{"formula": "cubic CsRbSnCl6", "sg": "F-43m, No. 216", "xc": "GGA-PBE", "computed band gap [eV]": 2.61}
{"formula": "orthorhombic In2BP2As", "sg": "Imm2, No. 44", "xc": "r²SCAN", "computed lowest direct band-gap energy E_dir [eV]": 0.916}